First-principles data

According to AM05, L12-ordered Fe3Pt has a magnetization M of 2.15 μB per atom. In the lab, Fe3Pt (Pm-3m) shows a saturation moment per atom of 2.2 μB (Cu3Au (L1_2) type, ordered, extrapolated to 0 K, magnetization).
At the GGA-PBE level, Li2AgCl3 in Immm (+2.4% biaxial strain in the (100) plane, other dimensions held) shows a theoretical E_g of 2.61 eV.
At the GGA-PBE level, TaNbV2O8 in P-1 (no spin) shows a cell parameter a of 4.777 Å, a unit-cell edge length b of 5.574 Å, a c lattice constant of 5.584 Å, a crystallographic density D_x of 6.325 g/cc and a nearest-neighbor distance averaged over all atoms of 1.982 Å.
At the GGA-PBEsol level, a sheet of GaTe (on the lattice of GaSe) shows an electron affinity χ of 3.66 eV.
According to GFN1-xTB (tight binding), AlInP2 in No. 46 has a ΔE relative to the R3m configuration of 1.342 meV atom⁻¹.
At the MACE-MPA-0 (machine-learned potential) level, Ge2Ir3SiTi3 in No. 143 (remark: doubtful) shows a Voigt–Reuss–Hill shear modulus of 69.41 GPa, an E_Hill of 186.1 GPa, a ν_VRH of 0.341, a longitudinal sound velocity v_l (polycrystalline) of 5.139 km s⁻¹, an isotropic aggregate V_S of 2.527 km s⁻¹ and an elastic Debye temperature θ_D of 341.3 K.
According to r²SCAN, IrRh in P4/mmm (-2.25% biaxial strain in the (001) plane) has a lowest Γ-point phonon frequency excluding acoustic modes (imaginary reported as negative) of 167.8 1/cm.
At the WC level, Co3RhRu2Ta2 in No. 12 shows a near-Fermi-level density of states (DOS, window half-width ≈ 0.2 eV) of 0.984 states/eV per atom.
According to vdW-DF-C09, GeS2Sn in No. 1 has a volume of 22.1 Å3/atom.
According to EAM (force field), NiZr2 in No. 140 (under an applied pressure of 2 GPa) (remark: without LO-TO splitting) has an ω_max(Γ) of 271 1/cm.
According to GGA-PBE, BiO6Pb2Sc in No. 44 has a volume of 15.1 Å3/atom.
At the r2SCAN+rVV10 level, Ge2InSbTe5 in No. 156 (under uniaxial strain of +1.6% in the [1-100] direction, other dimensions fixed) shows a near-Fermi-level density of states (DOS, window half-width ≈ 0.2 eV) of 0.269 states/eV per atom, a strain energy of 1.574 meV atom⁻¹ and a tension-positive uniaxial stress of 1.086 GPa.